{"compound": "FeCo2Ru5", "space_group": "Cmmm", "method": "SevenNet-0 (machine-learned potential)", "remark": "not the ground state; doubtful: it relaxed to a cell whose proportions differ from the given one's by over 8%; without LO-TO splitting", "highest optical phonon frequency at Γ [cm^-1]": 240}
{"compound": "orthorhombic FePd3Au", "space_group": "Cmcm", "method": "MACE-MPA-0 (machine-learned potential)", "remark": "without LO-TO splitting", "highest optical phonon frequency at Γ [cm^-1]": 191}
{"compound": "tetragonal FePd3Ni4", "space_group": "I4/mmm", "method": "PET-OMat-S (machine-learned potential)", "remark": "without LO-TO splitting", "highest optical phonon frequency at Γ [cm^-1]": 252}
{"compound": "monoclinic ScBi3Ru2O9", "space_group": "C2/m", "method": "MACE-MPA-0 (machine-learned potential)", "remark": "without LO-TO splitting", "highest optical phonon frequency at Γ [cm^-1]": 621}
{"compound": "Li7Ni2", "space_group": "P-31m", "method": "MACE-MPA-0 (machine-learned potential)", "remark": "without LO-TO splitting", "highest optical phonon frequency at Γ [cm^-1]": 401}
{"compound": "cubic LiZrCoSi", "space_group": "F-43m", "method": "HSE", "remark": "without LO-TO splitting", "highest optical phonon frequency at Γ [cm^-1]": 488}
{"compound": "tetragonal AgFeRh4Al2", "space_group": "P4/mmm", "method": "GGA-PBEsol", "remark": "without LO-TO splitting", "highest optical phonon frequency at Γ [cm^-1]": 328}
{"compound": "monoclinic C7H3IN4", "space_group": "P2_1", "method": "rVV10", "remark": "without LO-TO splitting", "highest optical phonon frequency at Γ [cm^-1]": 3139}
{"compound": "orthorhombic Rh5CuAl6", "space_group": "Cmmm", "method": "GGA-PBEsol", "remark": "without LO-TO splitting", "highest optical phonon frequency at Γ [cm^-1]": 393}
{"compound": "tetragonal Y2RePt3Si4", "space_group": "P-4m2", "method": "HSE", "remark": "without LO-TO splitting", "highest optical phonon frequency at Γ [cm^-1]": 421}
{"compound": "Nb8AlCr3Mo4", "space_group": "Pm-3m", "method": "MACE-MPA-0 (machine-learned potential)", "remark": "without LO-TO splitting", "highest optical phonon frequency at Γ [cm^-1]": 295}
{"compound": "rhombohedral La4ZnAg2In", "space_group": "R-3m", "method": "PET-MAD-S 1.6 (machine-learned potential)", "remark": "without LO-TO splitting", "highest optical phonon frequency at Γ [cm^-1]": 125}